DFT results

| formula | space group | functional | remark | result |
|---|---|---|---|---|
| Ac<sub>3</sub>Bi<sub>2</sub>Te | Immm | r²SCAN+rVV10 | - | reflectance at 450 nm 35 %; reflectance at 550 nm 33 %; reflectance at 633 nm 32 %; reflectance at 650 nm 32 % |
| C<sub>12</sub>H<sub>22</sub>BN | P2<sub>1</sub> | r²SCAN+rVV10 | - | average Bader charge of C 0.07 e; average Bader charge of H -0.07 e; average Bader charge of B 1.92 e; average Bader charge of N -1.16 e |
| Cu<sub>6</sub>FeS<sub>8</sub>Sn | F-43m | r2SCAN | metallic, and in good metals electrons carry most of the heat | bulk/shear modulus ratio 3.45; longitudinal sound velocity 5.01 km/s; transverse sound velocity 2.29 km/s; mean acoustic wave velocity 2.58 km/s; T<sub>Debye</sub> 291 K; glass limit of κ<sub>lat</sub> 0.76 W m⁻¹ K⁻¹ |
| Ir<sub>2</sub>Nb<sub>5</sub>Ta | P-4m2 | r2SCAN | - | absorption cross section per particle volume (C<sub>abs</sub>/V) for a small sphere immersed in water, 400 to 700 nm 9.3 μm²/μm³; absorption cross section per particle volume (C<sub>abs</sub>/V) for a small sphere immersed in water, 700 to 1350 nm 3.0 μm²/μm³ |
| Ca<sub>2</sub>LaPaSe<sub>6</sub> | R3 | r²SCAN+rVV10 | - | atomic volume 30.3 Å³ per atom |
| Hf2FeNi9 | P4/mmm | r2SCAN | - | hafnium 5d occupation number per atom 3.3; normalized first moment of the occupied Hf 5d projected density of states about E<sub>F</sub> -3.39 eV; iron 3d occupation number per atom 6.5; normalized first moment of the occupied Fe 3d projected density of states about E<sub>F</sub> -3.90 eV; nickel 3d occupation number per atom 8.8; normalized first moment of the occupied Ni 3d projected density of states about E<sub>F</sub> -2.23 eV |
| LiSr2Nb3O10 | C2 | r2SCAN | - | Nb–O nearest-neighbor distance 1.76 angstrom; Li–O nearest-neighbor distance 2.12 angstrom; Sr–O nearest-neighbor distance 2.60 angstrom |
| K<sub>3</sub>NpO<sub>6</sub>Sr<sub>2</sub> | C2/m | r²SCAN+U | - | average QTAIM atomic volume of K 19.7 Å³; average QTAIM atomic volume of Sr 17.2 Å³; average QTAIM atomic volume of Np 15.5 Å³; average QTAIM atomic volume of O 16.9 Å³ |
| Cl<sub>5</sub>MnNa<sub>2</sub> | Cmcm | r²SCAN+U+rVV10 | - | E<sub>f</sub> -1.64 eV per atom |
| Ca<sub>2</sub>In<sub>3</sub>Ir<sub>2</sub>Zn | Cm | r2SCAN | - | resistivity–mean free path product along the worst axis 45.0 ×10⁻¹⁶ Ω m² |
| C<sub>6</sub>H<sub>14</sub>ClNO<sub>5</sub> | P2<sub>1</sub> | r²SCAN+rVV10 | - | electron band mass 2.30 m0 |
| C<sub>9</sub>H<sub>5</sub>Cl<sub>2</sub>NO | P2/c | r²SCAN+rVV10 | - | E<sub>hull</sub> 282 meV atom⁻¹; cohesive energy of the solid 5.21 eV per atom; density ρ 1.75 g/cm³ |
| PtSiYb | Pnma | HSE06 | - | calculated energy gap 0.00 eV |
| CrFeGe<sub>2</sub> | P2<sub>1</sub> | r2SCAN | - | average QTAIM atomic volume of Cr 10.9 Å³; average QTAIM atomic volume of Fe 11.8 Å³; average QTAIM atomic volume of Ge 15.6 Å³ |
| GeMnPt<sub>5</sub> | P4/mmm | r2SCAN | - | magnetization M 0.63 Bohr magnetons per atom |
| LaMgPt<sub>2</sub>Zn<sub>2</sub> | P-3m1 | r2SCAN | - | unscreened Drude plasma frequency ħω_p 4.81 eV; lowest bare plasma energy over all polarisations 3.68 eV; energy of the lowest-lying plasmon 13.11 eV; −Re(ε)/Im(ε) at a wavelength of 633 nm 0.38; total solar absorptance of an opaque surface 38 %; T<sub>lum</sub> (film thickness 10 nm) 30 % |